DFT results

We ran r²SCAN on Hf2MnIr (P4/mmm) and found that its Hf-site Vzz is 0.87 ×10²¹ V/m², its Hf NQCC (absolute value) is 71.3 MHz and its highest NQR transition frequency for Hf is 15.3 MHz.
When RhAuSn4 (P4/mmm) is calculated with r²SCAN, the Rh-site Vzz is -0.17 ×10²¹ V/m², the Au-site Vzz is -1.22 ×10²¹ V/m², the (Vxx − Vyy)/Vzz at the Au site is 0.00, the Au NQCC (absolute value) is 16.1 MHz and the highest NQR transition frequency for Au is 8.05 MHz.
When Cu3POSe3 (Cm) is calculated with HSE06 + SOC, the intrinsic Seebeck coefficient along the least conductive principal axis at 600 K is 86 μV K⁻¹.
When Ge3As2Se6 (R-3m) is calculated with r2SCAN + SOC (remark: The undoped crystal's own electrons and holes change the coefficient by 10 μV/K or more up to 10¹⁹ per cm³ at 600 K and up to 10²⁰ at 900 K, and the second set's often at heavier doping and lower temperature too. Those values hang on the gap, and on giving electrons and holes the same relaxation time. r2SCAN usually makes a gap too narrow. HSE06 gives these bands a gap of 0.54 eV), the intrinsic c-axis conductivity per unit relaxation time (σc/τ) at T = 300 K is 0.00083 ×10¹⁸ per Ω m s, the intrinsic c-axis conductivity per unit relaxation time (σc/τ) at T = 600 K is 0.10 ×10¹⁸ per Ω m s and the intrinsic c-axis conductivity per unit relaxation time (σc/τ) at T = 900 K is 0.82 ×10¹⁸ per Ω m s.
We ran r²SCAN on InIrO4 (P21/c) and found that its Ir-site Vzz is 30.9 ×10²¹ V/m² and its (Vxx − Vyy)/Vzz at the Ir site is 0.76.
When CrVSe3 (P21/m) is calculated with r2SCAN + SOC, the MAE/V is 0.32 MJ/m³ and the magnetocrystalline energy is 0.10 meV per magnetic atom.
When NaSn5Br12 (C2/m) is calculated with HSE06, the calculated bandgap is 0.20 eV.
When Cs4Fe2O5 (C2/c) is calculated with r2SCAN + SOC, the MAE/V is 0.036 MJ/m³ and the magnetocrystalline energy is 0.028 meV per magnetic atom.
When NbI3 (C2/c) is calculated with r2SCAN+rVV10, the Nb spin moment magnitude (with SOC) is 1.13 Bohr magnetons.
We ran r²SCAN on Pt2CuSn (P4/mmm) and found that its Pt-site Vzz is -16.1 ×10²¹ V/m² and its (Vxx − Vyy)/Vzz at the Pt site is 0.75.
When holes in AgSnAsTe3 (P21/m) is calculated with HSE06 + SOC, the peak relaxation-time-normalized power factor at 300 K is 22 ×10¹⁰ W/(m K² s), the peak relaxation-time-normalized power factor at 600 K is 36 ×10¹⁰ W/(m K² s) and the peak relaxation-time-normalized power factor at 900 K is 47 ×10¹⁰ W/(m K² s).
We ran r²SCAN on Ti2MnIr2CuGa2 (P-4m2) and found that its (Vxx − Vyy)/Vzz at the Mn site is 0.69.